crystal & symmetry & method & stiffness matrix element C44 [GPa] \\
\hline
tetragonal ordered Ta$_{0.5}$Nb$_{0.5}$Se$_4$ & P422, no. 89 & PET-OMat-S (machine-learned potential) & 28.92 \\